Computed values

At the PBEsol level, TiTaGeSi3 (C2, No. 5) (remark: doubtful: the average over energy may be far from the value at the Fermi level itself, and can even change the other way) shows a density of states within about 0.4 eV of the Fermi level of 0.303 states/eV per atom.
According to LDA, Ni6PGaSn (P-6) has a density of states within about 0.4 eV of the Fermi level of 0.285 states/eV per atom and an energy of mixing from Ni6PSn2 and Ni6PGa2 in the P-62m structure of -2.396 meV/atom.